{"compound": "GeTi3O8", "space_group": "C2/m", "system": "neutral O vacancy (site 1 of 3), 48-atom cell, from the pure elements", "method": "PBEsol", "defect formation energy [eV]": 3.94}
{"compound": "GeO4Si", "space_group": "P-421m", "system": "neutral V(O) (next to 1 Ge and 2 Si), 24-atom cell, from the pure elements", "method": "PBE", "remark": "doubtful: it includes the strain energy of another functional's geometry", "defect formation energy [eV]": 4.75}
{"compound": "Sn3GeSi2N8", "space_group": "Pm", "system": "neutral N vacancy (site 6 of 8), 28-atom cell, from the pure elements", "method": "PBE", "remark": "doubtful: it includes the strain energy of another functional's geometry", "defect formation energy [eV]": 1.26}
{"compound": "AsAuCa2", "space_group": "Immm", "system": "neutral V(As), under -3% of biaxial strain in the (110) plane (on the ordered crystal's own axes), 32-atom cell, from the pure elements", "method": "PBE", "remark": "doubtful: it includes the strain energy of another functional's geometry", "defect formation energy [eV]": 2.33}
{"compound": "Ge3Si", "space_group": "R3m", "system": "neutral V(Si), 28-atom cell, Ge-rich", "method": "PET-MAD-S 1.6 (machine-learned potential)", "defect formation energy [eV]": 2.75}
{"compound": "HfSe2Te2Zr", "space_group": "P2/m", "system": "neutral Hf(Zr), 24-atom cell, from the pure elements", "method": "PET-OMat-S (machine-learned potential)", "remark": "doubtful: it includes the strain energy of another functional's geometry", "defect formation energy [eV]": 0.15}
{"compound": "AsGa2Sb", "space_group": "R3m", "system": "neutral As(Sb) (site 1 of 2), 32-atom cell, from the pure elements", "method": "r²SCAN+D3(BJ)-ATM", "remark": "doubtful: it includes the strain energy of another functional's geometry", "defect formation energy [eV]": -0.46}
{"compound": "Pt10Tl2AsP", "space_group": "Pmmm", "system": "neutral Pt interstitial, 28-atom cell, from the pure elements", "method": "LDA", "remark": "doubtful: it includes the strain energy of another functional's geometry", "defect formation energy [eV]": 2.04}
{"compound": "N2VW", "space_group": "P63/mmc", "system": "neutral B(i), 32-atom cell, from the pure elements", "method": "revTPSS", "remark": "doubtful: it includes the strain energy of another functional's geometry", "defect formation energy [eV]": 3.68}
{"compound": "Sc2MgO4", "space_group": "Fd-3m", "system": "neutral Mg vacancy, 28-atom cell, from the pure elements", "method": "PBEsol", "defect formation energy [eV]": 9.16}
{"compound": "thallium bismuth sulfide", "space_group": "R-3m", "system": "neutral V(S), 28-atom cell, from the pure elements", "method": "MACE-MPA-0 (machine-learned potential)", "defect formation energy [eV]": 1.52}
{"compound": "Al3As7Ga4", "space_group": "Cm", "system": "neutral V(Ga) (site 3 of 4), 42-atom cell, from the pure elements", "method": "PBE", "remark": "doubtful: it includes the strain energy of another functional's geometry", "defect formation energy [eV]": 3.05}
{"compound": "rutile MgF2", "space_group": "P42/mnm", "system": "neutral F vacancy, 24-atom cell, Mg-rich", "method": "PET-OMat-S (machine-learned potential)", "defect formation energy [eV]": 1.60}
{"compound": "A15 AlV3", "system": "neutral Vac(Al), 32-atom cell, V-rich", "method": "optB86b-vdW", "remark": "doubtful: it includes the strain energy of another functional's geometry", "defect formation energy [eV]": 3.23}
{"compound": "SnGe13Si2", "space_group": "P3m1", "system": "neutral H interstitial, 64-atom cell, from the pure elements", "method": "r²SCAN", "remark": "doubtful: it includes the strain energy of another functional's geometry", "defect formation energy [eV]": 1.20}
{"compound": "scheelite-type hafnium germanate", "system": "neutral V(O), 24-atom cell, from the pure elements", "method": "PBE", "defect formation energy [eV]": 3.80}